tetragonal PdCoK₂F₆ (P4/m, #83); r2SCAN+U; magnetic moment 0.0 μB/atom
tetragonal CoTl₂F₄ (I4/mmm, #139); r²SCAN; magnetic moment 0.0 μB/atom
rhombohedral PdNa₃H₇ (R3̄m, #166); r²SCAN; magnetic moment 0.0 μB/atom
BaRhSnF (P4/nmm); r²SCAN; magnetic moment 0.0 μB/atom
orthorhombic Mo₂Ti₃Zr (Cmmm, #65); r²SCAN; magnetic moment 0.3 μB/atom
trigonal TiGdSbO₆ (P312, #149); r²SCAN (remark: the magnetic order is undecided); magnetic moment 0.8 μB/atom
tetragonal IrMo₂B₂ (P4/mbm, #127); GGA-PBE; magnetic moment 0.0 μB/atom
cubic PdCoRb₂Cl₆ (Fm3̄m, #225); r2SCAN+U+rVV10; magnetic moment 0.1 μB/atom
LiBaVO4 (P63); GGA-PBE; magnetic moment 0.0 μB/atom
monoclinic CuLi₃F₆ (P2₁/c, #14); r²SCAN; magnetic moment 0.2 μB/atom
tetragonal Pt₄SrGe₄ (P4₂/nmc, #137); r²SCAN; magnetic moment 0.0 μB/atom
rhombohedral Ti₂TlSbO₆ (R3, #146); r2SCAN+rVV10; magnetic moment 0.0 μB/atom
orthorhombic CdBaSe₂ (Pnma, #62); r2SCAN+rVV10; magnetic moment 0.0 μB/atom
rhombohedral MoMnBr₆ (R3, #146); r2SCAN+U+rVV10; magnetic moment 0.9 μB/atom
Eu2HfZrO6 (I4/m); GGA-PBE; magnetic moment 1.4 μB/atom
cubic VAg₄TlO₄ (F4̄3m, #216); r2SCAN+rVV10; magnetic moment 0.0 μB/atom